The reaction Si-O + HF → Si-F + H-O of one molecule with one Si-O bond in phosphosilicate glass (P/Si molar ratio 0.125, simulated as Si32P4O74) (at one 1.63 Å bond picked for a low product, with the attacked Si bonded to 4 O, and the leaving O to 2 Si at an angle of 156° to the bond, in the product) was studied in r2SCAN+rVV10 (remark: the glass is a bond-switching model), where its leaving-group distance d(Si–O_lg) at the attacked Si equals 4.03 angstrom, its distance between the attacked Si and the F of the molecule equals 1.59 angstrom, its distance of the transferred hydrogen atom from the molecule's fluorine atom equals 2.11 angstrom and its distance of the transferred hydrogen atom from the leaving oxygen atom equals 0.96 angstrom.